First-principles data

## spinel Sc2MgTe4
Boltzmann equation in r²SCAN+rVV10 results
wave-like tunneling fraction of the lattice thermal conductivity at 300 K from the Boltzmann transport equation with r2SCAN: 4.32 %
ratio of largest to smallest principal lattice thermal conductivity at 300 K from the phonon Boltzmann equation at the r²SCAN level: 1.00
lowest directional κL at 300 K (r2SCAN, phonon BTE): 3.84 W/(m K)
mean relative spectral width of the phonon modes at 300 K from Boltzmann transport theory at the r²SCAN level: 1.39 %
BTE-calculated mean phonon thermal conductivity κph at 300 K using the r²SCAN functional: 3.84 W/(m K)

## (11-22) hexagonal AlFe3Sc2 surface [#194]
r2SCAN meta-GGA results
surface energy per unit area: 1.86 J m⁻²

## orthorhombic CrMgLuS4 [#74]
r2SCAN meta-GGA results
rigidity modulus: 30 GPa
modulus of elasticity: 80 GPa

## (100) rock-salt CdS surface [#225]
r²SCAN+rVV10 results
surface energy per unit area: 0.55 J m⁻²

## rhombohedral AgAsO3 [#148], temperature: 300
HSE06 hybrid DFT results
maximum directional lattice thermal conductivity κ_lat at T = 300 K (BTE with HSE06 force constants): 4.90 W/(m K)
HSE06-BTE average κ_lat at 300 K with no isotope scattering: 3.60 W/(m K)
τ_4ph⁻¹/τ_tot⁻¹ for heat-carrying phonons at T = 300 K (HSE06, Boltzmann equation): 9.3 %
HSE06 BTE mean free path Λ50 at 50% thermal conductivity accumulation at 300 K: 4.6 nm
aa component of the lattice thermal conductivity tensor at 300 K (phonon Boltzmann equation, DFT-HSE06): 4.90 W/(m K)
κL along b at 300 K (BTE, HSE06): 4.90 W/(m K)

## monoclinic Ga4CaO7 [#15], temperature: 300
Boltzmann equation in PBEsol results
average phonon thermal conductivity at 300 K from Boltzmann transport with the PBEsol functional: 5.72 W/(m K)
smallest principal value of the PBEsol BTE lattice thermal conductivity tensor at 300 K: 4.66 W/(m K)
lattice thermal conductivity anisotropy κ_max/κ_min at 300 K (PBEsol, BTE): 1.65
mean relative phonon linewidth at 300 K (BTE, PBEsol): 1.57 %
fraction of lattice thermal conductivity due to wave-like tunneling at 300 K from the Boltzmann transport equation with PBEsol: 9.01 %

## tetragonal Bi2La4O [#139]
r2SCAN meta-GGA results
mean atomic volume: 30.2 Å³/atom

## Ti2VO4 [Cmmm]
r²SCAN+U results
crystal density: 4.68 g/cm³
energy relative to competing phases: 82 meV atom⁻¹

## orthorhombic AgLi2PS4 [#31]
r2SCAN meta-GGA results
mean atomic volume: 20.1 Å³/atom

## Zr5N6 [C2/m]
r2SCAN meta-GGA results
lowest of the three principal plasma energies: 4.11 eV
second-highest principal plasma energy divided by the highest: 0.89
solar absorptance αs (flat surface): 54 %
visible light transmission (VLT) at 10 nm film thickness: 79 %
quasi-static Q_LSPR (−ε1/ε2) at 633 nm: 0.00
reflectivity at 633 nm: 14 %

## (11-20) rhombohedral IrO3 surface [#167]
r2SCAN meta-GGA results
surface energy per unit area: 0.95 J m⁻²

## GdSnTe [P4/nmm]
r2SCAN meta-GGA results
mean atomic volume: 28.9 Å³/atom